Task: estimate the r2SCAN meta-GGA result for orthorhombic TiNbNi (Fmmm).
Answer: abs(C_Q) for Nb 91.8 MHz, Nb NQR frequency ν_NQR (highest line) 14.4 MHz, main component V_zz of the EFG tensor at Ni -3.32 ×10²¹ V/m², asymmetry parameter η of the Ni EFG tensor 0.49, abs(C_Q) for Ni 13.0 MHz and Ni NQR frequency ν_NQR (highest line) 6.74 MHz